Simulation summary

crystal & symmetry & method & result \\
\hline
Ga3 I1 Te3 & Pnma & r2SCAN+rVV10 & average net Bader charge per Ga atom 0.58 e; average net Bader charge per Te atom -0.43 e; average net Bader charge per I atom -0.44 e \\
Li2Tl2Se3S & C2 & r2SCAN+rVV10 & average net Bader charge per Li atom 0.88 e; average net Bader charge per Tl atom 0.81 e; average net Bader charge per Se atom -0.80 e; average net Bader charge per S atom -0.96 e \\
Ag6 Ga8 Mg1 & R$\bar{3}$ & r2SCAN & average net Bader charge per Mg atom 1.52 e; average net Bader charge per Ag atom -0.31 e; average net Bader charge per Ga atom 0.04 e \\
Ag1 Mg4 & I4/m & r2SCAN & average net Bader charge per Mg atom 0.73 e; average net Bader charge per Ag atom -2.92 e \\